Compound & Space group & Case & Theory & Remark & Result \\
\hline
dissociation of adsorbed RuF₅ into adsorbed RuF₄ and F on Ru(0001) & - & - & optB88-vdW//rev-vdW-DF2 & the same calculation in rev-vdW-DF2 missed its lab check & activation energy from the adsorbed reactant 0.28 eV; TS energy vs. gas-phase reactant -4.23 eV \\
OZn & - & Se on the O site (Se_O), neutral, 1e20 defects/cm³ & HSE06 (partly with r2SCAN force constants) + T-matrix and Boltzmann transport & the same calculation in r2SCAN missed its lab check & mean phonon-defect scattering rate τ⁻¹ at a frequency of 1.5 THz 6.2 ns⁻¹; mean phonon-defect scattering rate τ⁻¹ at a frequency of 2 THz 69 ns⁻¹; mean phonon-defect scattering rate τ⁻¹ at a frequency of 3 THz 45 ns⁻¹; mean phonon-defect scattering rate τ⁻¹ at a frequency of 4 THz 47 ns⁻¹ \\
CH₃OH* dissociation into CH₃* and OH* on F-precovered Ir(111) (13.6 F/nm²) & - & 1.03 nm² cell & RPBE//rev-vdW-DF2 & only an estimate, as no saddle converged & activation energy from the adsorbed reactant 1.64 eV; reverse reaction barrier with respect to separately adsorbed products 0.74 eV; coverage-induced shift of the transition-state energy from its clean-surface value, both relative to the gas phase -1.50 eV \\
Mo & Im-3m & Au on Mo's site at the 1/2⟨111⟩ edge dislocation, Burgers vector 1/2⟨111⟩, line along ⟨112⟩, glide plane (110), one defect per 7.7 Å of line & GGA-PBEsol & - & shortest interatomic distance to Au at the core 2.71 angstrom; net charge of Au at the dislocation core from Löwdin population analysis 0.52 e; core-centre distance of the minimum-energy site 1.8 angstrom; percentage excess in Voronoi volume at its preferred site in the pristine core 15.5 % \\